LDA (VWN) gives MgPd5Hg2 (space group I4/mmm) a density of electronic states g(E) within roughly 0.2 eV on either side of the Fermi level of 0.194 states/eV per atom.